DFT results

- Al_Ta in an amorphous-Ta₂O₅ stack between TiN(001) electrodes carrying 5.2×10¹⁴ additional O per cm², 2.8 angstrom from the electrode's outer atomic plane at interface no. 1, bonding partners 1 N and 6 O, 8.6×10¹³ per square centimetre: r2SCAN (remark: one site in one model) Bader charge transfer from defect to electrode, in electrons gained by the electrode -0.68, d_min of the Al atom (bond to O) 1.780 angstrom, Q_Bader(Al) 2.59 e
- N on O's site in a stack of amorphous HfO2 between Pt(111) electrodes, 8.9 Å from the electrode's outer plane at interface 1, in the amorphous HfO2, at a site bonded to 4 Hf, 9.9×10¹³ per cm²: HSE06 (remark: one site in one model; includes a false magnetism of the electrode) Bader charge transfer from defect to electrode, in electrons gained by the electrode -0.43, d_min of the N atom (bond to Hf) 2.020 angstrom, Q_Bader(N) -1.73 e
- interstitial fluorine in an amorphous SiO₂ stack between TaN(001) electrodes, enriched by 4.0 O per nm², 1.7 Å from the terminating plane of the electrode at interface 1, density per area 8.0×10¹³ cm⁻²: PBEsol (remark: one site in one model) Bader charge transfer from defect to electrode, in electrons gained by the electrode -0.49, Q_Bader(F) -0.68 e